Simulation summary

When an N atom (bonded to 4 Ga at 1.89 to 2.01 Å; 2.8 Å from the defect's centre; 1.4 Å into the GaN from the interface at the Ga face (0001) of GaN) at an O vacancy with added F (charge 0; spin moment 1 μB; 1.0 Å into the amorphous SiO2 from the interface at the Ga face (0001) of GaN) in a stack of SiO2 on the polar faces of GaN is calculated with HSE06 (remark: one small model of the interface), the intrinsic-atomic-orbital (IAO) charge of N (ground state) is -0.87 e. When an N atom (bonded to 1 Al at 1.90 Å and 3 Ga at 1.94 to 1.97 Å; 3.2 Å from the defect's centre; 1.6 Å into the Al0.25Ga0.75N from the interface at the N face (000-1) of GaN) at an N vacancy (charge +1; 1.6 Å into the Al0.25Ga0.75N from the interface at the N face (000-1) of GaN) in a stack of pseudomorphic Al0.25Ga0.75N/GaN(0001) is calculated with HSE06 (remark: one small model of the interface; the alloy is an ordered stand-in), the intrinsic-atomic-orbital (IAO) charge of N (ground state) is -0.90 e. We ran HSE06 on an N atom (bonded to 3 Si at 1.71 to 1.83 Å; 4.8 Å from the defect's centre; 5.3 Å into the amorphous Si3N4 from the interface at the N face (000-1) of GaN) at an N vacancy (charge -1; 5.1 Å into the amorphous Si3N4 from the interface at the Ga face (0001) of GaN) in a stack of slab of GaN with Si3N4-covered polar faces (remark: one small model of the interface; includes a wider rearrangement of the stack; atoms move off their sites; a lower structure may be missing) and found that its intrinsic-atomic-orbital (IAO) charge of N (ground state) is -1.12 e.